Relaxed structures from a DFT study of Ar on Al's site at the 1/2⟨110⟩ 60° dislocation in Al (Fm-3m)

They can include metastable forms and reference structures, such as a clean host or a free molecule. Learned potentials proposed many of the starting structures, and made any amorphous part.

The defect in the dipole's cell (Al629Ar), relaxed in PBEsol with the first 423 atoms held:
630
Lattice="43.3893 0 -0.7098 1.2841 27.7781 0.7352 0 0 8.5178" pbc="T T T"
Al 42.283 10.453 -0.291
Al 39.009 12.646 -0.262
Al 27.617 3.15 -0.191
Al 22.583 3.271 -0.233
Al 24.313 5.518 -0.17
Al 40.767 8.048 -0.192
Al 37.442 10.248 -0.186
Al 36.067 0.99 -0.058
Al 32.639 3.179 -0.118
Al 37.671 3.33 -0.068
Al 29.294 5.449 -0.14
Al 34.268 5.519 -0.109
Al 39.254 5.678 -0.104
Al 26.018 7.792 -0.125
Al 30.944 7.769 -0.119
Al 21.109 7.94 -0.125
Al 35.867 7.873 -0.133
Al 41.154 1.187 -0.003
Al 42.734 3.523 -0.03
Al 2.209 8.272 0.344
Al 3.698 10.674 0.251
Al 0.896 5.864 0.652
Al 2.873 1.386 0.794
Al 4.491 3.717 0.83
Al 39.265 24.295 0.781
Al 44.328 24.488 0.819
Al 40.845 26.63 0.753
Al 41.233 19.77 0.943
Al 42.745 22.14 0.854
Al 8.019 1.49 0.991
Al 42.991 15.171 1.014
Al 39.718 17.365 1.043
Al 18.273 1.177 1.109
Al 13.153 1.408 1.09
Al 9.747 3.768 1.118
Al 6.125 5.994 1.135
Al 41.42 12.756 1.096
Al 38.171 14.949 1.142
Al 25.104 3.194 1.203
Al 20.053 3.373 1.179
Al 14.944 3.61 1.175
Al 21.814 5.596 1.242
Al 43.195 8.152 1.166
Al 39.868 10.345 1.187
Al 36.594 12.546 1.214
Al 33.527 0.907 1.316
Al 30.129 3.143 1.265
Al 35.153 3.246 1.332
Al 26.805 5.466 1.262
Al 31.78 5.468 1.298
Al 36.758 5.592 1.316
Al 16.768 5.804 1.251
Al 41.759 5.77 1.322
Al 11.492 6.012 1.274
Al 28.48 7.762 1.299
Al 33.406 7.808 1.298
Al 23.559 7.853 1.292
Al 18.676 8.045 1.302
Al 38.322 7.954 1.264
Al 13.914 8.303 1.338
Al 35.008 10.167 1.269
Al 38.609 1.086 1.392
Al 40.196 3.424 1.367
Al 9.278 8.399 1.398
Al 15.6 10.571 1.396
Al 17.28 12.84 1.433
Al 10.841 10.766 1.463
Al 12.485 13.056 1.479
Al 14.131 15.335 1.505
Al 9.285 15.421 1.545
Al 15.8 17.611 1.541
Al 2.543 26.828 1.519
Al 4.59 8.361 1.597
Al 6.091 10.733 1.584
Al 7.673 13.087 1.55
Al 4.438 15.35 1.617
Al 1.169 17.57 1.647
Al 6.042 17.709 1.586
Al 10.927 17.733 1.557
Al 2.744 19.945 1.594
Al 12.593 20.028 1.586
Al 7.667 20.05 1.58
Al 4.342 22.299 1.57
Al 14.298 22.302 1.631
Al 9.317 22.37 1.6
Al 5.97 24.639 1.578
Al 7.621 26.969 1.622
Al 2.851 12.971 1.67
Al 16.026 24.549 1.694
Al 10.992 24.67 1.651
Al 12.698 26.944 1.728
Al 1.298 10.569 1.763
Al 17.784 26.762 1.766
Al 1.9 3.621 2.147
Al 38.295 26.529 2.14
Al 0.314 1.288 2.159
Al 3.465 5.945 2.217
Al 41.802 24.394 2.223
Al 43.389 26.731 2.198
Al 5.437 1.463 2.298
Al 43.678 19.864 2.326
Al 40.24 22.048 2.268
Al 7.12 3.751 2.441
Al 43.83 12.869 2.449
Al 42.132 17.473 2.403
Al 38.805 19.665 2.425
Al 15.714 1.298 2.523
Al 10.59 1.477 2.476
Al 42.283 10.453 2.548
Al 40.58 15.061 2.495
Al 27.617 3.15 2.649
Al 22.583 3.271 2.606
Al 17.508 3.488 2.596
Al 12.357 3.721 2.583
Al 40.767 8.048 2.648
Al 39.009 12.646 2.577
Al 32.639 3.179 2.722
Al 29.294 5.449 2.7
Al 24.312 5.518 2.669
Al 34.268 5.519 2.73
Al 19.304 5.694 2.663
Al 39.254 5.678 2.736
Al 14.176 5.92 2.684
Al 8.78 6.023 2.666
Al 26.018 7.792 2.714
Al 30.943 7.769 2.72
Al 21.109 7.94 2.714
Al 35.867 7.873 2.706
Al 16.274 8.166 2.736
Al 37.442 10.248 2.653
Al 36.067 0.99 2.781
Al 41.154 1.187 2.837
Al 37.671 3.33 2.771
Al 42.734 3.523 2.809
Al 11.592 8.408 2.785
Al 17.988 10.436 2.791
Al 13.221 10.698 2.846
Al 6.946 8.365 2.88
Al 8.466 10.761 2.934
Al 14.886 12.964 2.875
Al 10.078 13.096 2.929
Al 11.711 15.399 2.942
Al 5.264 13.044 3.023
Al 6.861 15.402 2.995
Al 3.602 17.651 3.031
Al 8.484 17.739 2.988
Al 13.367 17.689 2.969
Al 5.204 20.01 3.003
Al 15.051 19.967 3.008
Al 10.131 20.057 3.002
Al 1.852 22.226 2.984
Al 6.83 22.35 3.002
Al 11.806 22.353 3.037
Al 3.457 24.572 2.968
Al 8.481 24.676 3.034
Al 5.082 26.911 2.983
Al 3.698 10.674 3.091
Al 2.017 15.271 3.087
Al 13.506 24.626 3.097
Al 10.161 26.978 3.105
Al 2.209 8.272 3.184
Al 15.237 26.868 3.173
Al 0.896 5.864 3.491
Al 2.873 1.386 3.633
Al 39.265 24.295 3.62
Al 40.845 26.63 3.592
Al 4.491 3.717 3.669
Al 42.745 22.14 3.694
Al 44.328 24.488 3.658
Al 8.019 1.49 3.83
Al 41.233 19.77 3.782
Al 18.273 1.177 3.948
Al 13.153 1.408 3.929
Al 41.42 12.756 3.935
Al 42.991 15.171 3.853
Al 39.718 17.365 3.882
Al 25.104 3.194 4.042
Al 20.053 3.373 4.018
Al 14.944 3.61 4.014
Al 9.747 3.768 3.958
Al 6.125 5.994 3.974
Al 43.195 8.152 4.005
Al 39.868 10.345 4.027
Al 38.171 14.949 3.981
Al 30.129 3.143 4.105
Al 26.805 5.466 4.102
Al 31.78 5.468 4.137
Al 21.814 5.596 4.082
Al 16.768 5.804 4.09
Al 11.492 6.012 4.114
Al 28.48 7.762 4.138
Al 33.406 7.808 4.137
Al 23.559 7.853 4.131
Al 18.676 8.045 4.142
Al 38.322 7.954 4.104
Al 35.008 10.167 4.108
Al 36.594 12.546 4.053
Al 33.527 0.907 4.155
Al 38.609 1.086 4.231
Al 35.153 3.246 4.171
Al 40.196 3.424 4.206
Al 36.758 5.592 4.155
Al 41.759 5.77 4.161
Al 13.914 8.303 4.177
Al 9.278 8.399 4.238
Al 15.6 10.571 4.235
Al 10.841 10.766 4.302
Al 17.28 12.84 4.272
Al 12.485 13.056 4.318
Al 14.131 15.335 4.344
Al 4.59 8.361 4.436
Al 6.091 10.733 4.423
Al 7.673 13.087 4.389
Al 9.285 15.421 4.384
Al 15.8 17.611 4.38
Al 6.042 17.709 4.425
Al 10.927 17.733 4.397
Al 2.744 19.945 4.433
Al 12.593 20.028 4.425
Al 7.667 20.05 4.419
Al 4.342 22.299 4.409
Al 9.317 22.37 4.44
Al 5.97 24.639 4.417
Al 2.543 26.828 4.358
Al 2.851 12.971 4.509
Al 4.438 15.35 4.456
Al 1.169 17.57 4.487
Al 14.298 22.302 4.47
Al 16.026 24.549 4.533
Al 10.992 24.67 4.49
Al 7.621 26.969 4.461
Al 1.298 10.569 4.602
Al 17.784 26.762 4.605
Al 12.698 26.944 4.567
Al 0.314 1.288 4.998
Al 1.9 3.621 4.986
Al 38.295 26.529 4.98
Al 43.389 26.731 5.037
Al 5.437 1.463 5.137
Al 3.465 5.945 5.056
Al 40.24 22.048 5.107
Al 41.802 24.394 5.062
Al 42.132 17.473 5.243
Al 43.678 19.864 5.165
Al 10.59 1.477 5.316
Al 7.12 3.751 5.281
Al 43.83 12.869 5.289
Al 40.58 15.061 5.334
Al 38.805 19.665 5.265
Al 15.714 1.298 5.362
Al 22.583 3.271 5.445
Al 17.508 3.488 5.436
Al 12.357 3.721 5.422
Al 42.283 10.453 5.387
Al 39.009 12.646 5.417
Al 27.617 3.15 5.488
Al 29.294 5.449 5.539
Al 24.312 5.518 5.508
Al 19.304 5.694 5.502
Al 14.176 5.92 5.523
Al 8.78 6.023 5.506
Al 35.867 7.873 5.545
Al 40.767 8.048 5.487
Al 37.442 10.248 5.493
Al 36.067 0.99 5.62
Al 32.639 3.179 5.561
Al 37.671 3.33 5.61
Al 42.734 3.523 5.648
Al 34.268 5.519 5.57
Al 39.254 5.678 5.575
Al 26.018 7.792 5.553
Al 30.944 7.769 5.56
Al 21.109 7.94 5.553
Al 16.274 8.166 5.576
Al 11.592 8.408 5.624
Al 17.988 10.436 5.63
Al 41.154 1.187 5.676
Al 6.946 8.365 5.72
Al 13.221 10.698 5.685
Al 14.886 12.964 5.714
Al 8.466 10.761 5.773
Al 10.078 13.096 5.768
Al 6.861 15.402 5.835
Al 11.711 15.399 5.781
Al 8.484 17.739 5.827
Al 13.367 17.689 5.809
Al 5.204 20.01 5.842
Al 15.051 19.967 5.847
Al 10.131 20.057 5.841
Al 1.852 22.226 5.823
Al 6.83 22.35 5.841
Al 3.457 24.572 5.807
Al 5.082 26.911 5.823
Al 3.698 10.674 5.93
Al 5.264 13.044 5.863
Al 2.017 15.271 5.926
Al 3.602 17.651 5.871
Al 11.806 22.353 5.877
Al 13.506 24.626 5.936
Al 8.481 24.676 5.873
Al 10.161 26.978 5.945
Al 2.209 8.272 6.023
Al 15.237 26.868 6.012
Al 0.896 5.864 6.33
Al 40.845 26.63 6.432
Al 2.873 1.386 6.472
Al 4.491 3.717 6.508
Al 42.745 22.14 6.533
Al 39.265 24.295 6.459
Al 44.328 24.488 6.497
Al 41.233 19.77 6.622
Al 8.019 1.49 6.669
Al 42.991 15.171 6.692
Al 39.718 17.365 6.722
Al 18.273 1.177 6.787
Al 13.153 1.408 6.769
Al 9.747 3.768 6.797
Al 6.125 5.994 6.814
Al 43.195 8.152 6.845
Al 41.42 12.756 6.775
Al 38.171 14.949 6.82
Al 30.129 3.143 6.944
Al 25.104 3.194 6.882
Al 20.053 3.373 6.858
Al 14.944 3.61 6.853
Al 26.805 5.466 6.941
Al 21.814 5.596 6.921
Al 16.768 5.804 6.929
Al 38.322 7.954 6.943
Al 35.008 10.167 6.948
Al 39.868 10.345 6.866
Al 36.594 12.546 6.893
Al 33.527 0.907 6.995
Al 35.153 3.246 7.01
Al 40.196 3.424 7.046
Al 31.78 5.468 6.976
Al 36.758 5.592 6.995
Al 41.759 5.77 7
Al 11.493 6.012 6.953
Al 28.48 7.762 6.977
Al 33.406 7.808 6.976
Al 23.559 7.853 6.971
Al 18.676 8.045 6.981
Al 13.914 8.303 7.016
Al 38.609 1.086 7.071
Al 9.278 8.399 7.077
Al 15.6 10.571 7.074
Al 10.841 10.766 7.142
Al 17.28 12.84 7.112
Al 7.673 13.087 7.228
Al 12.485 13.056 7.157
Al 14.131 15.335 7.183
Al 9.285 15.421 7.223
Al 15.8 17.611 7.219
Al 10.927 17.733 7.236
Al 4.342 22.299 7.248
Al 2.543 26.828 7.197
Al 4.59 8.361 7.275
Al 6.091 10.733 7.262
Al 2.851 12.971 7.348
Al 4.438 15.35 7.295
Al 1.169 17.57 7.326
Al 6.042 17.709 7.265
Al 2.744 19.945 7.273
Al 12.593 20.028 7.264
Al 7.667 20.05 7.258
Al 14.298 22.302 7.31
Al 9.317 22.37 7.279
Al 5.97 24.639 7.256
Al 10.992 24.67 7.33
Al 7.621 26.969 7.301
Al 1.298 10.569 7.442
Al 16.026 24.549 7.372
Al 17.784 26.762 7.445
Al 12.698 26.944 7.406
Al 0.314 1.288 7.838
Al 1.9 3.621 7.826
Al 38.295 26.529 7.819
Al 3.465 5.945 7.895
Al 40.24 22.048 7.947
Al 41.802 24.394 7.901
Al 43.389 26.731 7.876
Al 5.437 1.463 7.977
Al 43.678 19.864 8.005
Al 7.12 3.751 8.12
Al 43.83 12.869 8.128
Al 42.132 17.473 8.082
Al 38.805 19.665 8.104
Al 15.714 1.298 8.202
Al 10.59 1.477 8.155
Al 40.58 15.061 8.174
Al 17.508 3.488 8.275
Al 12.357 3.721 8.262
Al 19.304 5.694 8.341
Al 8.78 6.023 8.345
Al 14.176 5.92 8.362
Al 16.274 8.166 8.415
Al 11.592 8.408 8.464
Al 17.988 10.436 8.47
Al 13.221 10.698 8.524
Al 6.946 8.365 8.559
Al 8.466 10.761 8.613
Al 14.886 12.964 8.553
Al 10.078 13.096 8.607
Al 11.711 15.399 8.621
Al 13.367 17.689 8.648
Al 3.457 24.572 8.647
Al 5.264 13.044 8.702
Al 6.861 15.402 8.674
Al 3.602 17.651 8.71
Al 8.484 17.739 8.667
Al 5.204 20.01 8.681
Al 15.051 19.967 8.687
Al 10.131 20.057 8.68
Al 1.852 22.226 8.663
Al 6.83 22.35 8.681
Al 11.806 22.353 8.716
Al 8.481 24.676 8.713
Al 5.082 26.911 8.662
Al 2.017 15.271 8.766
Al 13.506 24.626 8.776
Al 10.161 26.978 8.784
Al 15.237 26.868 8.852
Al 25.911 0.89 -0.26
Al 20.823 1.057 -0.302
Al 31 0.862 -0.16
Al 34.178 12.465 -0.156
Al 27.687 10.083 -0.099
Al 32.57 10.108 -0.126
Al 22.809 10.199 -0.081
Al 29.329 12.393 -0.086
Al 30.94 14.73 -0.094
Al 24.475 12.467 -0.049
Al 26.12 14.718 -0.018
Al 27.771 16.984 0.016
Al 29.383 19.415 0.154
Al 24.544 19.496 0.191
Al 32.493 21.824 0.318
Al 27.223 21.996 0.316
Al 23.685 24.203 0.295
Al 28.942 24.134 0.383
Al 25.452 26.44 0.379
Al 30.629 26.364 0.479
Al 34.134 24.102 0.624
Al 35.743 26.433 0.663
Al 37.715 21.952 0.807
Al 23.364 0.966 1.126
Al 36.409 19.542 1.12
Al 28.458 0.856 1.197
Al 34.919 17.134 1.207
Al 25.245 10.125 1.329
Al 30.13 10.075 1.31
Al 31.754 12.412 1.301
Al 33.351 14.77 1.275
Al 20.39 10.308 1.353
Al 26.903 12.407 1.356
Al 22.07 12.576 1.39
Al 28.538 14.702 1.37
Al 23.726 14.851 1.421
Al 30.164 17.029 1.379
Al 25.397 17.156 1.423
Al 31.71 19.443 1.424
Al 18.932 15.102 1.464
Al 20.601 17.363 1.506
Al 26.996 19.517 1.61
Al 22.261 19.633 1.586
Al 17.484 19.884 1.589
Al 24.493 21.914 1.643
Al 19.318 22.13 1.64
Al 29.889 21.845 1.666
Al 26.264 24.17 1.744
Al 21.111 24.325 1.709
Al 28.038 26.379 1.84
Al 22.896 26.519 1.784
Al 31.53 24.094 1.865
Al 33.197 26.365 2
Al 35.155 21.875 2.074
Al 36.716 24.197 2.15
Al 20.825 1.057 2.537
Al 37.314 17.247 2.539
Al 25.912 0.891 2.578
Al 35.762 14.844 2.632
Al 31.001 0.86 2.679
Al 27.685 10.076 2.741
Al 32.571 10.106 2.713
Al 34.175 12.466 2.683
Al 30.945 14.71 2.747
Al 32.54 17.075 2.717
Al 34.054 19.453 2.704
Al 22.812 10.205 2.759
Al 29.33 12.38 2.753
Al 24.48 12.475 2.791
Al 19.67 12.699 2.829
Al 26.122 14.769 2.811
Al 27.77 17.057 2.821
Al 21.322 14.96 2.861
Al 16.535 15.231 2.906
Al 23.001 17.223 2.893
Al 18.203 17.499 2.945
Al 29.38 19.436 2.895
Al 24.618 19.516 2.981
Al 19.882 19.771 3.003
Al 27.195 21.921 3.079
Al 21.871 22.012 3.057
Al 16.801 22.227 3.059
Al 23.678 24.208 3.142
Al 18.562 24.448 3.125
Al 32.509 21.826 3.16
Al 28.918 24.119 3.226
Al 25.445 26.456 3.215
Al 20.339 26.639 3.194
Al 30.626 26.361 3.32
Al 34.135 24.104 3.465
Al 35.748 26.434 3.506
Al 37.714 21.953 3.646
Al 28.46 0.855 4.04
Al 23.366 0.963 3.968
Al 36.413 19.542 3.964
Al 31.753 12.412 4.147
Al 33.352 14.769 4.117
Al 34.92 17.139 4.057
Al 25.245 10.127 4.17
Al 30.13 10.074 4.151
Al 20.39 10.307 4.191
Al 26.902 12.41 4.188
Al 22.071 12.573 4.228
Al 28.534 14.709 4.197
Al 30.166 17.03 4.187
Al 31.709 19.442 4.246
Al 23.723 14.847 4.254
Al 18.932 15.099 4.305
Al 25.387 17.14 4.296
Al 20.598 17.36 4.338
Al 27.013 19.463 4.276
Al 22.259 19.625 4.397
Al 17.483 19.883 4.428
Al 29.878 21.835 4.486
Al 24.536 21.903 4.492
Al 19.315 22.129 4.481
Al 26.254 24.196 4.56
Al 21.115 24.323 4.551
Al 22.894 26.52 4.627
Al 31.53 24.094 4.703
Al 28.04 26.384 4.681
Al 33.195 26.365 4.841
Al 35.144 21.872 4.915
Al 36.712 24.196 4.991
Al 25.912 0.89 5.418
Al 20.823 1.058 5.376
Al 37.317 17.244 5.38
Al 31.006 0.865 5.518
Al 34.178 12.465 5.525
Al 35.764 14.843 5.472
Al 27.686 10.081 5.578
Al 32.571 10.108 5.554
Al 22.811 10.199 5.596
Al 29.329 12.39 5.589
Al 24.476 12.471 5.63
Al 26.121 14.726 5.645
Al 30.94 14.729 5.589
Al 27.77 17.001 5.631
Al 32.52 17.08 5.561
Al 29.398 19.392 5.637
Al 34.035 19.452 5.55
Al 19.665 12.693 5.668
Al 21.317 14.948 5.7
Al 16.536 15.233 5.745
Al 22.957 17.19 5.731
Al 18.206 17.5 5.782
Al 24.545 19.453 5.762
Al 19.893 19.772 5.84
Al 27.227 22.032 5.832
Al 21.884 21.998 5.893
Al 16.8 22.228 5.898
Al 32.47 21.818 6.003
Al 23.69 24.203 5.979
Al 18.563 24.448 5.964
Al 20.34 26.638 6.035
Al 28.954 24.147 6.061
Al 25.45 26.447 6.061
Al 30.638 26.368 6.163
Al 34.127 24.097 6.305
Al 35.744 26.431 6.345
Al 37.716 21.953 6.484
Al 23.367 0.963 6.809
Al 36.409 19.54 6.8
Al 28.459 0.858 6.878
Al 34.918 17.135 6.889
Al 25.243 10.126 7.006
Al 30.127 10.077 6.989
Al 20.389 10.305 7.031
Al 26.902 12.4 7.031
Al 31.755 12.412 6.982
Al 28.54 14.696 7.042
Al 33.345 14.773 6.955
Al 30.104 17.091 7.048
Al 22.063 12.563 7.068
Al 23.712 14.82 7.098
Al 18.931 15.095 7.143
Al 25.341 17.027 7.119
Al 31.669 19.452 7.101
Al 20.585 17.353 7.183
Al 22.249 19.615 7.249
Ar 26.966 19.56 7.197
Al 17.489 19.883 7.268
Al 29.772 21.781 7.322
Al 24.503 21.887 7.311
Al 19.319 22.129 7.32
Al 26.272 24.165 7.413
Al 21.12 24.32 7.388
Al 31.505 24.064 7.543
Al 28.036 26.388 7.52
Al 22.896 26.52 7.465
Al 33.187 26.354 7.678
Al 35.155 21.871 7.754
Al 36.718 24.197 7.828
Al 37.317 17.244 8.218
Al 35.763 14.841 8.309
Al 32.515 17.082 8.391
Al 34.035 19.448 8.376
Al 19.667 12.694 8.509
Al 21.321 14.953 8.54
Al 16.537 15.232 8.584
Al 22.966 17.204 8.575
Al 18.208 17.5 8.626
Al 19.895 19.773 8.685
Al 21.878 22.001 8.731
Al 16.8 22.229 8.738
Al 18.563 24.448 8.802
Al 20.339 26.638 8.871
